Simulation summary

Compound	Case	Method	Remark	E(+2/+1) − EV(β-Ga₂O₃) [eV]
Al on Ga's site with added H near the interface of amorphous SiO2 on β-Ga2O3(-201)	2.5 Å into β-Ga₂O₃ from interface 1	DFT-HSE06	one site in one model; a metastable level; its depth differs with its charge; this method missed its lab check	0.38
an O vacancy near the interface of amorphous Al2O3 on β-Ga2O3(-201)	3.1 Å into the amorphous Al2O3 from interface 1	TASK	one site in one model; one charge is only metastable; a lower structure may be missing; the same calculation in HSE06 missed its lab check	4.63